We ran r2SCAN+U on LiMn2O4 in C2/m, no. 12 and found that its C11 is 221 GPa, its C12 is 73.5 GPa, its C13 is 86.3 GPa, its C22 is 279 GPa, its C23 is 64.0 GPa and its C33 is 244 GPa.

When SrNb2O6 in C2/m, no. 12 is calculated with r2SCAN, the C46 is 15.2 GPa.

We ran r2SCAN+rVV10 on C24H32Br2N4O6 in P-1, no. 2 and found that its C45 is -1.3 GPa, its C46 is -1.9 GPa and its C56 is -5.2 GPa.

When Cu2Ti5S10 in P-1 is calculated with r2SCAN, the C11 is 168 GPa, the C12 is 36.7 GPa, the C13 is 39.7 GPa, the C22 is 106 GPa, the C23 is 60.7 GPa and the C33 is 128 GPa.

When LaYCo2Si4 in Pm, no. 6 is calculated with r2SCAN, the C46 is 3.5 GPa.

When CsPbBO3 in P2_13, no. 198 is calculated with r2SCAN, the C11 is 23.0 GPa, the C12 is 14.5 GPa and the C44 is 2.1 GPa.

When PtVS4 in P1, no. 1 is calculated with r2SCAN+rVV10, the C11 is 149 GPa, the C12 is 40.9 GPa, the C13 is 14.9 GPa, the C22 is 147 GPa, the C23 is 13.0 GPa and the C33 is 39.0 GPa.

When Mn4FeCo10Si5 in R-3m is calculated with r2SCAN, the C11 is 431 GPa, the C12 is 152 GPa, the C13 is 126 GPa, the C33 is 458 GPa, the C44 is 113 GPa and the C14 is -36.2 GPa.

We ran r2SCAN on Ca2AgSn5 in I-42m, no. 121 and found that its C11 is 54.0 GPa, its C12 is 21.0 GPa, its C13 is 33.6 GPa, its C33 is 87.3 GPa, its C44 is 19.2 GPa and its C66 is 2.4 GPa.

We ran r2SCAN+rVV10 on RbNaPuCl6 in P-31c and found that its C11 is 23.2 GPa, its C12 is 14.4 GPa, its C13 is 10.1 GPa, its C33 is 10.6 GPa, its C44 is 8.0 GPa and its C15 is 3.8 GPa.

We ran r2SCAN+rVV10 on Sn6Se5S in C2/m, no. 12 and found that its C11 is 97.7 GPa, its C12 is 27.6 GPa, its C13 is 42.9 GPa, its C22 is 96.8 GPa, its C23 is 42.9 GPa and its C33 is 82.0 GPa.

When Cu3GaAl2Se6 in C2, no. 5 is calculated with r2SCAN, the C11 is 120 GPa, the C12 is 58.7 GPa, the C13 is 33.8 GPa, the C22 is 98.6 GPa, the C23 is 58.7 GPa and the C33 is 120 GPa.

We ran r2SCAN on Sr2LaMg9 in R-3m, no. 166 and found that its C11 is 53.4 GPa, its C12 is 23.5 GPa, its C13 is 19.5 GPa, its C33 is 61.2 GPa, its C44 is 20.5 GPa and its C14 is 2.6 GPa.

When CaScAgAu in P4mm, no. 99 is calculated with r2SCAN, the C11 is 95.1 GPa, the C12 is 54.9 GPa, the C13 is 48.0 GPa, the C33 is 99.0 GPa, the C44 is 25.0 GPa and the C66 is 31.8 GPa.

When Y4ZrAs5 in I4/m, no. 87 is calculated with r2SCAN, the C11 is 198 GPa, the C12 is 44.9 GPa, the C13 is 28.5 GPa, the C33 is 212 GPa, the C44 is 47.1 GPa and the C66 is 63.5 GPa.

When CuIrS2 in P2_1/m, no. 11 is calculated with r2SCAN, the C46 is -2.1 GPa.

When RbCu3O2 in P-3m1, no. 164 is calculated with r2SCAN, the C11 is 46.4 GPa, the C12 is 20.9 GPa, the C13 is 10.5 GPa, the C33 is 23.7 GPa, the C44 is 6.5 GPa and the C14 is 3.1 GPa.

When Rb2NaScSb2 in Ibam, no. 72 is calculated with r2SCAN+rVV10, the C11 is 39.8 GPa, the C12 is 14.9 GPa, the C13 is 7.5 GPa, the C22 is 33.9 GPa, the C23 is 14.7 GPa and the C33 is 47.1 GPa.

When Hf2VPd in P4/mmm, no. 123 is calculated with r2SCAN, the C11 is 191 GPa, the C12 is 98.1 GPa, the C13 is 116 GPa, the C33 is 204 GPa, the C44 is 58.3 GPa and the C66 is 50.6 GPa.

When HfTi5C3 in C2/m, no. 12 is calculated with r2SCAN, the C46 is 6.8 GPa.

We ran r2SCAN on HoNi4Au in F-43m, no. 216 and found that its C11 is 253 GPa, its C12 is 121 GPa and its C44 is 80.0 GPa.

We ran r2SCAN+rVV10 on Fe(H2PO2)3 in R-3, no. 148 and found that its C11 is 30.4 GPa, its C12 is 7.9 GPa, its C13 is 13.6 GPa, its C33 is 148 GPa, its C44 is 23.2 GPa and its C14 is -2.3 GPa.

When NbNi2S3 in P2_1/m, no. 11 is calculated with r2SCAN+rVV10, the C11 is 50.7 GPa, the C12 is 29.1 GPa, the C13 is 39.5 GPa, the C22 is 145 GPa, the C23 is 55.3 GPa and the C33 is 121 GPa.

When Ni3Ga in P6_3/mmc, no. 194 is calculated with r2SCAN, the C11 is 321 GPa, the C12 is 154 GPa, the C13 is 122 GPa, the C33 is 371 GPa and the C44 is 67.9 GPa.

We ran r2SCAN on YFeCo3B in P6/mmm, no. 191 and found that its C11 is 199 GPa, its C12 is 165 GPa, its C13 is 102 GPa, its C33 is 327 GPa and its C44 is 79.4 GPa.

We ran r2SCAN on YSc2Au4Si4 in Immm and found that its C11 is 200 GPa, its C12 is 87.7 GPa, its C13 is 81.4 GPa, its C22 is 226 GPa, its C23 is 91.1 GPa and its C33 is 209 GPa.

When Ba4Au3Br in Cmmm, no. 65 is calculated with r2SCAN, the C11 is 42.3 GPa, the C12 is 14.4 GPa, the C13 is 25.6 GPa, the C22 is 56.1 GPa, the C23 is 12.2 GPa and the C33 is 43.5 GPa.

When Tl2PbZrSe4 in C2/c, no. 15 is calculated with r2SCAN+rVV10, the C11 is 72.7 GPa, the C12 is 22.6 GPa, the C13 is 32.8 GPa, the C22 is 81.8 GPa, the C23 is 33.7 GPa and the C33 is 62.4 GPa.

We ran r2SCAN on Y2Sc in Cm, no. 8 and found that its C44 is 27.3 GPa, its C55 is 31.7 GPa, its C66 is 28.3 GPa, its C15 is -3.1 GPa, its C25 is 6.0 GPa and its C35 is 2.4 GPa.

We ran r2SCAN+rVV10 on NbSe2Br2 in C2/m, no. 12 and found that its C46 is -0.4 GPa.

When AuSb2H4F16 in P-1, no. 2 is calculated with r2SCAN+rVV10, the C24 is 0.2 GPa, the C25 is 2.0 GPa, the C26 is -2.3 GPa, the C34 is 0.6 GPa, the C35 is 4.8 GPa and the C36 is 1.2 GPa.

We ran r2SCAN on Nb2Co3Ni3 in Pmmm and found that its C11 is 355 GPa, its C12 is 169 GPa, its C13 is 175 GPa, its C22 is 337 GPa, its C23 is 170 GPa and its C33 is 325 GPa.